Simulation summary

Mo1 O8 Ti2 Zr1 in P422, #89, P = 3 GPa / r2SCAN / net magnetic moment: 0.17 μB/atom
Ga1 Hf2 O6 Rb1 in P4/mmm, #123, biaxial ε∥ = +3%, (110) plane / HSE06@PBE / calculated band gap: 3.12 eV
Au3Cd in I4/mmm, -2% uniaxial strain along [110] / r2SCAN / mean transverse strain: 0.823 %
Li2 Mo1 Se4 in Fd-3m, #227 / PET-OMAD-S (machine-learned potential) / longitudinal speed of sound in a polycrystal: 3.553 km/s / transverse speed of sound in a polycrystal: 1.841 km/s / elastic Debye temperature: 217.0 K
Be1 Cd1 Mg4 S6 in P2/m, #10 / HSE06 / calculated band gap: 2.81 eV
Ag2MgSnSTe3 in Cc / WC (remark: doubtful: it includes the strain energy of another functional's geometry) / formation energy: -0.27 eV/atom
Ni6 Pd1 Pt1 in P-6m2, #187, ferromagnetic order / BLYP / calculated band gap: 0.00 eV
Mo1 S4 Se2 V2 in P-6m2, #187, with the lattice vectors of W2MoS4Se2 / r2SCAN+rVV10 / net magnetic moment: 0.22 μB/atom
Mg3SnSe2Te2 in R3m, -2.4% biaxial strain in the (11-20) plane / r2SCAN / hole mass (harmonic mean over directions): 0.466 m_e / energy relative to the unstrained cell: 9.819 meV/atom / mean in-plane stress, positive in tension: -2.686 GPa
Fe6Pd5Ni in Immm / PBEsol / lowest optical phonon at the zone centre (negative if imaginary): 106.9 cm⁻¹
Cr1 Ga1 Rh1 in P3m1, #156 / r2SCAN / bulk modulus: 161 GPa
CO2 in Pa-3, at 4 GPa / LDA / lowest optical phonon at the zone centre (negative if imaginary): 117.5 cm⁻¹
Al3 Co1 Ni2 in P4/mmm, #123 / LDA (remark: doubtful: it includes the strain energy of another functional's geometry) / formation energy: -0.68 eV/atom
Al1 Cu2 Nb1 in P6_3/mmc, #194 / SOGGA / formation energy: -0.09 eV/atom
As1 Ca1 P2 in P-1, #2 / PET-OMAD-S (machine-learned potential) / bulk modulus: 51 GPa
ordered Zn0.5Hg0.5Se in P2_1/m, #11 / r2SCAN+rVV10 / mean electron effective mass: 0.13 m_e